Calculated properties

formula & space group & theory & lowest zone-center optical phonon frequency (negative if imaginary) [cm⁻¹] & ⟨ε$_∞$⟩ & directionally averaged long-wavelength refractive index \\
\hline
BaLaAuS$_2$Se & No. 63 & PBEsol & 32.11 & 7.402 & 2.721 \\